solid Ga2(C7H17N2)2Cl2H2 (C7H17N2 has SMILES CN(C)CC(C)(C)C[NH-]), molecular crystal, space group P21/c, 2 formula units per primitive cell | rev-vdW-DF2 | average Ga-Cl bond distance 2.274 angstrom | average Ga-N bond distance 2.144 angstrom | shortest intermolecular d(C···C) 3.38 angstrom | shortest non-bonded Cl...H distance between molecules 2.90 angstrom | shortest intermolecular d(H···H) 2.33 angstrom | shortest non-bonded Ga...C distance between molecules 4.22 angstrom
TiO2(110) (rutile, chlorinated, terminal Cl: 2.6 nm⁻², bridging Cl: 2.6 nm⁻²), etch step *TiCl2 + HCl(g) → *TiCl2-Cl + H (on 1 O) (HCl splitting its H-Cl bond), at a site where one Ti atom starts bonded to O at 1.83, O at 1.84, O at 1.96, O at 2.01, Cl at 2.47, Cl at 2.50 Å, 1.15 nm² cell | rev-vdW-DF2//r2SCAN+rVV10 (remark: not checked against measurements; a higher saddle may lie on the way; includes the strain of a crowded layer; sensitive to the slab's thickness; the saddle covers only a later part of the step) | activation barrier relative to the adsorbed state 1.20 eV | energy of the TS referenced to the separated reactants 0.65 eV | highest overall barrier between any state and a later state on the energy profile 1.20 eV
F on O's site in amorphous InGaZnO4, at an O site originally bonded to Zn at 1.97 Å, In at 2.06 Å, In at 2.20 Å, In at 2.21 Å, Fermi level at the conduction band minimum, against ½F2 and ½O2 | HISS (remark: a learned potential made the glass; not checked against measurements; one site in one model) | energy of formation for charge state +1 0.05 eV
the reaction SiH2Cl2* → SiHCl2* + H* on Rh(211) | harmonic transition-state theory on rev-vdW-DF2 (remark: this method missed its lab check on barriers; it probably has a faster way to split; the saddle is mainly another motion than the bond's breaking; further bonds break past the saddle) | log10 of the rate constant of the forward reaction in s⁻¹ at 200 °C 12.3 | log10 of the rate constant of the forward reaction in s⁻¹ at 300 °C 12.3 | log10 of the rate constant of the forward reaction in s⁻¹ at 400 °C 12.4 | log10 of the reverse reaction rate per site in s⁻¹ at unit coverages and 300 °C -3.3 | log10 of the reactive sticking probability at 300 °C 0.0
diamond-cubic Ge (Fd-3m), C on Ge's site next to interstitial H, at the measured lattice, charge -1, C3v symmetry, atom: the defect's H, with 1 C as neighbours | DFT (r2SCAN) | on-site force constant along the stiffest axis (all other atoms fixed) 29.2 eV/Å² | middle eigenvalue of the on-site force-constant matrix with all other atoms held fixed 4.03 eV/Å² | smallest eigenvalue of the on-site force-constant matrix with all other atoms held fixed 4.03 eV/Å² | E_ZP(H) − E_ZP(D) in the harmonic approximation 87 meV
2×1-reconstructed Si(100) with both atoms of each dimer terminated by one H apiece, reaction Si-H* + SiCl4 → Si-SiCl3* + HCl, 1.18 nm² cell, gas at 10 Pa | transition-state theory on optB88-vdW//r2SCAN+rVV10 (remark: r2SCAN+rVV10 missed its lab check on sticking probabilities; an upper limit; other bonds change too; with estimated vibrations) | log10 of the site-normalised net rate (s⁻¹) at 150 °C, parallel reactions not considered -17.3 | log10 of the site-normalised net rate (s⁻¹) at 250 °C, parallel reactions not considered -13.9 | log10 of the site-normalised net rate (s⁻¹) at 350 °C, parallel reactions not considered -11.6 | log10 of the site-normalised net rate (s⁻¹) at 450 °C, parallel reactions not considered -9.9
α-cristobalite SiO2(101) with 4.9 single silanols per nm², Si atom (in a molecule with no bond to the surface; bonded to 3 O and C) of intact adsorbed (3-aminopropyl)triethoxysilane, coverage 0.61 per nm² | r2SCAN ΔSCF on r2SCAN+rVV10 geometries (remark: its lab check passed, but had no case like this) | Si 2p3/2 core ionization energy (relative to the vacuum level of the surface with no adsorbate, calibrated using one experimental peak) 107.22 eV | Si 2p3/2 BE shift from the substrate signal -1.42 eV | initial-state contribution to the Si 2p3/2 core-level shift relative to the substrate peak -1.23 eV | final-state term of ΔE_B(Si 2p3/2) relative to the substrate peak -0.19 eV
vanadium disilicide (11-22) surface (P6222), outer planes as cut: VSi2/VSi2/VSi/Si at depths of 0.0/0.3/1.5/1.6 Å | r2SCAN+rVV10//rev-vdW-DF2 (remark: not checked against measurements) | surface energy per unit area 2.56 J m-2